O vacancy in the vicinity of the a-InGaZnO$_4$/a-SiO$_2$ interface (model no. 2), 0.5 Å from interface 1 in a-InGaZnO$_4$, coordinated by 1 In, 1 Si and 1 Zn by HISS (remark: one site in one model; one charge is only metastable; the glass itself may hold the carrier; includes a wider rearrangement of the stack; not converged with the cell's size; a lower structure may be missing; the same calculation in HSE06 missed its lab check) => thermodynamic transition level ε(+2/+1) relative to the valence band maximum of amorphous InGaZnO$_4$ 3.72 eV
an O vacancy near the interface of amorphous Al2O3 on amorphous InGaZnO4, 0.7 Å into the amorphous InGaZnO4 from interface 2 by r²SCAN (remark: one site in one model; a metastable level in HSE06; the glass itself may hold the carrier; the same calculation in HSE06 missed its lab check) => thermodynamic transition level ε(+1/0) relative to the valence band maximum of amorphous InGaZnO$_4$ 1.00 eV